Simulation summary

formula  symmetry  case  method  result
In$_4$GaB$_2$P$_7$  Imm2, no. 44  with the lattice vectors of In$_4$GaB$_2$As$_7$  HSEsol  theoretical electronic band gap 0.9 eV
Ca$_3$Nb$_2$O$_8$  R$\bar{3}$m, no. 166  -  DFT (PBEsol)  theoretical E$_g$^dir 4.199 eV
CsLi$_2$AsO$_4$  I$\bar{4}$2m, no. 121  -  r2SCAN meta-GGA  E$_f$ -1.9 eV atom⁻¹
TiVFeCo  F$\bar{4}$3m, no. 216  ε$_{biax}$ = -1.6% in the (001) plane  r2SCAN meta-GGA  atomic volume 12 Å³/atom